DFT results

Calculations on KAgO2 (Pmmm) (-3% biaxial strain in the (001) plane, other dimensions held) with HSE06 yield a ⟨dNN⟩ of 2.180 Å, a distance from oxygen to the closest atom in its first coordination shell of 1.976 Å and a distance from oxygen to the furthest atom in its first coordination sphere of 1.976 Å.
Calculations on orthorhombic CuRhLu2Ge4 (Amm2) (-3% [010] uniaxial strain, lateral dimensions fixed) with r2SCAN yield a ⟨dNN⟩ of 2.515 Å, a distance from lutetium to the closest atom in its first coordination shell of 2.977 Å and a distance from lutetium to the furthest atom in its first coordination sphere of 3.450 Å.
With r2SCAN, we obtain for V5C6 (Cmmm) (on the lattice of V5B6) a ⟨dNN⟩ of 1.877 Å and a mean first-shell distance at the C site of 1.980 Å.
Calculations on monoclinic Sn2Ni3Cu2 (Cm) (+1.5% shear, axes [100] and [010]) with r2SCAN yield a ⟨dNN⟩ of 2.455 Å, a distance from nickel to the closest atom in its first coordination shell of 2.402 Å and a distance from nickel to the furthest atom in its first coordination sphere of 2.655 Å.
Calculations on a free-standing 2D crystal of americium oxychloride with PBEsol yield a ⟨dNN⟩ of 2.529 Å, a vertical height h between the lowest and highest atoms of 5.335 Å, a unit cell dimension a of 3.800 Å and a mean Cl-site bond distance (CN = 13) of 3.413 Å.
Calculations on 4BS (Pb5SO8) (+2% (001) biaxial strain, out-of-plane dimension fixed) with PBEsol yield a ⟨dNN⟩ of 1.984 Å, a distance from sulfur to the closest atom in its first coordination shell of 1.491 Å and a distance from sulfur to the furthest atom in its first coordination sphere of 1.503 Å.
Calculations on HgSnSTe (I-4m2) (on the lattice of PbSnSTe) with r2SCAN yield a ⟨dNN⟩ of 2.899 Å and a mean Hg-site bond distance (CN = 6) of 3.106 Å.
Calculations on tetragonal germanium diselenide (P4_12_12) (+1.5% shear, axes [100] and [001]) with r2SCAN yield a ⟨dNN⟩ of 2.354 Å, a distance from selenium to the closest atom in its first coordination shell of 2.350 Å and a distance from selenium to the furthest atom in its first coordination sphere of 2.405 Å.
Calculations on monoclinic Ni7Fe3 (C2/m) (+4.5% (001) biaxial strain, out-of-plane dimension fixed) with r2SCAN yield a ⟨dNN⟩ of 2.478 Å, a distance from iron to the closest atom in its first coordination shell of 2.469 Å and a distance from iron to the furthest atom in its first coordination sphere of 2.732 Å.
Calculations on monoclinic TiIn2Se3 (P2_1/m) (in the In2HfSe3 lattice) with rev-vdW-DF2 yield a ⟨dNN⟩ of 2.707 Å and a mean Ti-site bond distance (CN = 6) of 2.623 Å.
Calculations on FeIr2Ga3 (P4/mmm) (on the lattice of FeCo2Ga3) with PBEsol yield a ⟨dNN⟩ of 2.433 Å and a mean Ir-site bond distance (CN = 8) of 2.509 Å.
With r2SCAN, we obtain for tetragonal Ta5Zr2 (I4/mmm) (in the Ti2Ta5 lattice) a ⟨dNN⟩ of 2.818 Å and a mean Zr-site bond distance (CN = 14) of 3.110 Å.
Calculations on tetragonal SnCu4Mg3 (I4/mmm) (in the Mg3Cu4Al lattice) with r2SCAN yield a ⟨dNN⟩ of 2.642 Å and a mean Sn-site bond distance (CN = 8) of 2.698 Å.
Calculations on monoclinic Pd4Pt3Co (C2/m) (in the CoPt3Ni4 lattice) with r2SCAN yield a ⟨dNN⟩ of 2.552 Å and a mean Pd-site bond distance (CN = 12) of 2.623 Å.
Calculations on HfO3 (Cmcm) (+1% biaxial strain in the (010) plane, other dimensions held) with r2SCAN+D3(BJ) yield a ⟨dNN⟩ of 1.828 Å, a distance from oxygen to the closest atom in its first coordination shell of 1.504 Å and a distance from oxygen to the furthest atom in its first coordination sphere of 2.186 Å.
With r2SCAN, we obtain for LaY2Co4Ga2 (C2/m) (+2.25% uniaxial strain along [001], other dimensions held) a ⟨dNN⟩ of 2.566 Å, a distance from lanthanum to the closest atom in its first coordination shell of 2.681 Å and a distance from lanthanum to the furthest atom in its first coordination sphere of 2.681 Å.
With HSE06, we obtain for InGaWO6 (P-31c) (-1.5% uniaxial strain along [0001], other dimensions held) a ⟨dNN⟩ of 1.948 Å, a distance from tungsten to the closest atom in its first coordination shell of 1.912 Å and a distance from tungsten to the furthest atom in its first coordination sphere of 1.912 Å.
Calculations on tetragonal Al7Ni3Pt2Co2 (P4/mmm) (in the Ir2Pt2Ni3Al7 lattice) with r2SCAN yield a ⟨dNN⟩ of 2.539 Å and a mean Co-site bond distance (CN = 14) of 2.698 Å.
With r2SCAN+D3(BJ), we obtain for BiAs2Te3 (P-3m1) (+2.4% shear strain between [1-100] and [0001]) a ⟨dNN⟩ of 2.896 Å, a distance from tellurium to the closest atom in its first coordination shell of 2.834 Å and a distance from tellurium to the furthest atom in its first coordination sphere of 3.234 Å.
Calculations on tetragonal InFe5Mn2 (I4/mmm) (in the Mn2Fe5Al lattice) with PBEsol yield a ⟨dNN⟩ of 2.371 Å and a mean In-site bond distance (CN = 14) of 2.627 Å.
Calculations on CaAuO2 (Cmmm) (on the lattice of SrAuO2) with r2SCAN (remark: doubtful: two programs disagree under PBEsol) yield a ⟨dNN⟩ of 2.203 Å.
Calculations on hexagonal InCu4Pt (P-6m2) (in the PtNi4In lattice) with PBEsol yield a ⟨dNN⟩ of 2.438 Å and a mean first-shell distance at the Cu site of 2.661 Å.
Calculations on AuCd2GaS4 (I-42m) (on the lattice of AgCd2GaS4) with HSE06 yield a ⟨dNN⟩ of 2.396 Å and a mean Au-site bond distance (CN = 4) of 2.563 Å.
Calculations on Ga4AlAs2Sb3 (Imm2) (+2% biaxial strain in the (100) plane, other dimensions held) with HSE06 yield a ⟨dNN⟩ of 2.560 Å, a distance from arsenic to the closest atom in its first coordination shell of 2.507 Å and a distance from arsenic to the furthest atom in its first coordination sphere of 2.539 Å.